- dried amorphous SiO2, with strained, exposed Si and 1.4 free OH per nm², C atom (bonded to 2 H and 2 C; C-C 1.52 Å) of intact adsorbed BuPO3H2, coverage 0.69 per nm²: PBEsol ΔSCF on r2SCAN+rVV10 geometries (remark: its lab check passed, but had no case like this; one small patch, and a learned potential made the glass; the surface is metastable, as it has a lower form; at best metastable, as a reacted form is lower) BE(C 1s) relative to E_vac of the surface prior to adsorption (single-line experimental calibration) 291.18 eV
- Ir (Fm-3m), free-standing 1.16 nm thick (100) film, 6 atomic layers: PBEsol on rescaled r2SCAN geometries (remark: not checked against measurements) energy per atom relative to the bulk crystal at 0 K 0.501 eV/atom, surface excess energy based on nominal area at 0 K 3.28 J/m2
- elementary step NH2* → NH* + H* on NH-precovered Mo(110) (12.5 NH/nm²), surface cell area 1.12 nm²: rev-vdW-DF2 (remark: the barrier may be too high, as the path starts above the reactants' lowest state) nitrogen-hydrogen distance in the activated complex (bond being broken) 1.37 Å, absolute value of the transition-state imaginary frequency, frozen slab 1311 1/cm, net Bader charge of the adsorbate at the transition state -0.77 e, zero-point vibrational energy correction to the forward reaction barrier -0.19 eV
- wurtzite AlN with Nd on 4.17% of the cation sites, stress-free, one quasi-random Al46Nd2N48 cell: DFT-HSE06 (remark: the same calculation in r2SCAN+rVV10 missed its lab check) ε∞,⊥ 4.32, εzz^∞ (z ∥ c) 4.47
- amorphous InGaZnO4 (cooled at 3 K/ps), O atom (bonded to 2 In and 2 Zn at 1.97 to 2.22 Å), defect-free, quenched sample 1: HSE06 on r2SCAN geometries (remark: such values missed their lab check; a learned potential made the glass) ¹⁷O C_Q 4.07 MHz
- isolated neutral Be–Ca diatomic system, classical trajectories on the repulsive branch of the lowest potential curve found, at the stated c.m. energy: scalar-relativistic Hartree-Fock (remark: not checked against measurements) transport cross section at 100 eV 2.00 Å², transport cross section at 300 eV 0.938 Å², transport cross section at 1000 eV 0.357 Å², transport cross section at 3000 eV 0.128 Å²
- gaseous SiF4(NMe3), name: tetrafluoro(trimethylamine)silicon: ωB97X-D3(BJ) zero point energy (ZPE) 3.753 eV
- electron-induced dipolar dissociation of gaseous C2H5F into H⁻ and CH3CHF⁺, parent molecule: fluoroethane: CCSD(T)//ωB97X-D3(BJ) (remark: not checked against measurements) thermochemical threshold at 0 K 11.38 eV
- SiBrI3 on tetragonal WSi2(112) with Si termination: RPBE//rev-vdW-DF2 (remark: the same calculation in rev-vdW-DF2 missed its lab check; an adsorbate has partly split; some starts fell apart, so it may be short-lived) adsorption energy, with more negative values meaning stronger binding -0.81 eV, energy of formation from HBr(g), SiH4(g), HI(g) and H2(g) -3.20 eV
- SiCl(CH3)3_ads on ruthenium (0001): detailed balance with unit sticking on optB88-vdW//rev-vdW-DF2 (remark: the same calculation in rev-vdW-DF2 missed its lab check on binding energies) lg(k_des/s⁻¹) at T = 200 °C 8.1, lg(k_des/s⁻¹) at T = 300 °C 9.4, lg(k_des/s⁻¹) at T = 400 °C 10.3
- alpha-Al2O3 (#167), Al vacancy, charge 0, spin 3/2, about C3 symmetry, nucleus: Al with 6 O at 1.76 to 2.08 Å, 1.94 Å from the atom with the most spin, mean of 3 alike: DFT-HSE06 (remark: the ground state is unsure) e²qQ/h of ²⁷Al -5.74 MHz, η_EFG 0.52, spin density integrated over the atom's Voronoi cell -0.006 electrons, s-orbital spin population in the atom's PAW sphere -0.002 electrons, p contribution to the site's PAW-sphere spin magnetisation -0.003 electrons, integrated d spin density inside the atomic PAW sphere -0.001 electrons
- gas-phase dissociative electron attachment e⁻ + nPrSH → C2H5⁻ + CH2SH, parent molecule: 1-propanethiol: CCSD(T)//ωB97X-D3(BJ) (remark: not checked against measurements) thermochemical threshold at 0 K 3.72 eV